harmonic transition-state theory on rev-vdW-DF2 run on the reaction TaCp(NH)* → TaCpN* + H* on N-terminated ε-TaN(10-11) (remark: this method missed its lab check on barriers; the barrier may be too low, as DFT didn't follow the whole path) finished: log10 k_fwd (s⁻¹) at 200 °C = 6.7, log10 k_fwd (s⁻¹) at 300 °C = 7.8, log10 k_fwd (s⁻¹) at 400 °C = 8.6, log10 of the reverse rate constant in s⁻¹ at 300 °C, per site at unit coverages = 0.9
harmonic transition-state theory on RPBE//rev-vdW-DF2 run on SiN(CH₃)₂* → N(CH₃)₂* + Si* on Ti₅Si₃(0001) (Si/Ti-terminated) (remark: the program warned about an electronic state) finished: log10 k_fwd (s⁻¹) at 200 °C = 5.0, log10 k_fwd (s⁻¹) at 300 °C = 6.5, log10 k_fwd (s⁻¹) at 400 °C = 7.6, log10 of the reverse rate constant in s⁻¹ at 300 °C, per site at unit coverages = 6.7